AgIrSc2 (space group No. 225) by DFT (r2SCAN) -> states at the Fermi level 0.52 per eV per atom
Ag3CuMg4 (space group No. 123) by DFT (r2SCAN) -> absorption of a small sphere in water (400 to 700 nm) 11 μm²/μm³, absorption of a small sphere in water (700 to 1350 nm) 3.2 μm²/μm³
IrCu8 (space group I4/mmm) by DFT (r2SCAN) -> interband ε2 (0.5 eV) 41, interband ε2 (0.75 eV) 41, interband ε2 (1 eV) 43, interband ε2 (1.25 eV) 36, interband ε2 (1.5 eV) 33, interband ε2 (2 eV) 19
K3Mn2O8 (space group R-3m) by r2SCAN+U -> volume 15.4 Å³/atom